Simulation summary

With PBEsol, we obtain for MoWTaP3 [P3m1] a lattice constant a of 3.231 Å, a c of 9.697 Å, a density ρ of 10.49 g/cm³ and a mean NN distance of 2.457 Å. Calculations on CdSiAs2 [Aem2] with r2SCAN yield a cell volume per atom of 24.2 Å3/atom. Calculations on Ruddlesden-Popper Sr2HfO4 [I4/mmm] with SevenNet-0 (machine-learned potential) (remark: without LO-TO splitting) yield a highest Γ-point phonon frequency of 592 cm-1. With PBE, we obtain for Ga2In5PAs6 [R3m] (remark: doubtful: it includes the strain energy of another functional's geometry) a formation energy from the elements of -0.25 eV atom⁻¹. With PET-MAD-S 1.6 (machine-learned potential), we obtain for ZnMgO2 [R-3m] a GH of 90.79 GPa, a Hill-averaged Young's modulus of 231.2 GPa and an energy relative to the Pmn21 phase of -32.74 meV per atom. Calculations on MoZrSe2Te2 [Pm] with PBE+D3(BJ) yield a density ρ of 6.986 g/cm³, a mean NN distance of 2.652 Å, a lattice constant a of 6.132 Å, a unit cell dimension b of 3.538 Å, a c of 13.27 Å and a β (conventional cell) of 97.68 degrees. Calculations on Sc4YN5 [I4/m] with r2SCAN yield a bulk modulus of 200 GPa. Calculations on SbP4TaO10 [Pc] with MACE-MPA-0 (machine-learned potential) yield a bulk modulus of 44 GPa. When unstrained Nd2O2Se (hexagonal La2O3 type, P-3m1) is measured, a = 3.975, c = 6.985 Å. Calculations on Nd2O2Se [P-3m1] ((0001) biaxial strain, ε = -1%) with PBE yield a lattice constant a of 3.953 Å, a c of 7.051 Å, a density ρ of 6.952 g/cm³, a mean NN distance of 2.491 Å, a shortest O nearest-neighbour distance of 2.347 Å and a distance from O to its farthest first-shell neighbor of 2.362 Å. Calculations on RuMo [P-6m2] (at 2.5 GPa) with r2SCAN yield a lattice constant a of 2.745 Å, a c of 4.415 Å, a density ρ of 11.36 g/cm³, a mean NN distance of 2.717 Å, a shortest Ru nearest-neighbour distance of 2.717 Å and a distance from Ru to its farthest first-shell neighbor of 2.745 Å. With PBEsol, we obtain for B6O [R-3m] (-1.5% uniaxial strain along [0001]) an E_strain of 2.455 meV per atom and a uniaxial tensile stress (negative in compression) of -7.022 GPa. With SevenNet-l3i5 (machine-learned potential), we obtain for ScAlO3 [Cm] (-3.6% uniaxial strain along [001]) an E_strain of 6.335 meV per atom and a uniaxial tensile stress (negative in compression) of -4.804 GPa. With PW91, we obtain for Sc2InGaN4 [Pmm2] a cell volume per atom of 11.5 Å3/atom. Calculations on Cr3Hf2ZrN6 [Amm2] (at 12 GPa) with PBEsol yield a lattice constant a of 4.304 Å, a unit cell dimension b of 4.307 Å, a c of 12.74 Å, a density ρ of 9.675 g/cm³, a mean NN distance of 2.055 Å and a shortest Zr nearest-neighbour distance of 2.154 Å. With PBEsol, we obtain for In3Ga4P7 [R3m] (-4.5% biaxial strain in the (0001) plane, other dimensions held) an E_strain of 57.26 meV per atom and a mean in-plane stress (negative in compression) of -9.925 GPa. With MS2, we obtain for a sheet of Sn2SSe3 an ionization potential (IP) of 6.29 eV.